Simulation summary

adsorbed SiCl₃ on Ru(0001)
functional: optB88-vdW//rev-vdW-DF2
remark: the same calculation in rev-vdW-DF2 missed its lab check
formation energy (gas-phase references: HCl, SiH₄, H₂): -4.48 eV

amorphous InGaZnO₄, O atom (bonded to 3 In and 1 Ga; to 2 In and 1 Ga without the defect; 2.97 Å from the defect) at interstitial H (charge -1; as H on metal; nearest metals Ga at 1.6 Å, In at 2.1 Å, In at 2.7 Å, Zn at 3.3 Å and In at 3.4 Å)
functional: LAK on r²SCAN geometries
remark: such values missed their lab check; a learned potential made the glass; usually not the lowest form at this charge
oxygen-17 quadrupolar coupling C_Q: 3.11 MHz